Computed values

[r²SCAN] La₈RuAu₅ (I4̄, #82): density of electronic states at εF = 1.08 per eV per atom
[r²SCAN] LaZn3In (Cmme): density of electronic states at εF = 0.42 per eV per atom
[r²SCAN] EuHgPb (P6₃mc, #186): density of electronic states at εF = 0.17 per eV per atom
[r²SCAN] PdPtZn₂ (P4/mmm, #123): density of electronic states at εF = 0.21 per eV per atom
[r²SCAN] RhPtCu2 (C2/m): density of electronic states at εF = 0.88 per eV per atom
[r²SCAN] InTa₂S₆ (P3̄m1, #164): density of electronic states at εF = 0.27 per eV per atom
[r²SCAN] Y₅Ag₄Ga (P4/mmm, #123): density of electronic states at εF = 0.58 per eV per atom
[r²SCAN] Sr2Rh3PdSn4 (P-4m2): density of electronic states at εF = 0.67 per eV per atom
[r2SCAN+U] Sr₂CoPdO₆ (P1̄, #2): density of electronic states at εF = 0.76 per eV per atom
[r2SCAN+rVV10] InSn₃Te₄ (P4/mmm, #123): density of electronic states at εF = 0.19 per eV per atom
[r2SCAN+rVV10] La6AlSb2 (P-62m): density of electronic states at εF = 0.51 per eV per atom
[r2SCAN+rVV10] MnVTe₄ (P2/m, #10): density of electronic states at εF = 0.37 per eV per atom
[r²SCAN] Sc₄Ir₂PtZn (R3̄m, #166): density of electronic states at εF = 0.39 per eV per atom
[r2SCAN+rVV10] Ni₂VTeSe₂ (P2₁/m, #11): density of electronic states at εF = 0.47 per eV per atom
[r²SCAN] YMg₆Ag₂ (P4/mmm, #123): density of electronic states at εF = 0.44 per eV per atom
[r²SCAN] Sr₄Sn₅Ge₂ (P2/m, #10): density of electronic states at εF = 0.43 per eV per atom
[r2SCAN+rVV10] Y₄Sb₂PTe (P2/m, #10): density of electronic states at εF = 0.24 per eV per atom
[r²SCAN] ordered SrRh₂Sn₁.₅Ge₀.₅ (P4̄m2, #115): density of electronic states at εF = 0.47 per eV per atom
[r²SCAN] Ni₈Rh₂Ge (C2/m, #12): density of electronic states at εF = 1.03 per eV per atom
[r²SCAN] IrCu₇Zn₄ (P1̄, #2): density of electronic states at εF = 0.30 per eV per atom
[r²SCAN] Sr₂Au₅Al (I4mm, #107): density of electronic states at εF = 0.43 per eV per atom
[r²SCAN] Sc2Ni6Ga (C2/m): density of electronic states at εF = 0.62 per eV per atom
[r²SCAN] TiPtAu (P4/nmm, #129): density of electronic states at εF = 0.41 per eV per atom
[r²SCAN] La₃CoAg (C2/m, #12): density of electronic states at εF = 0.72 per eV per atom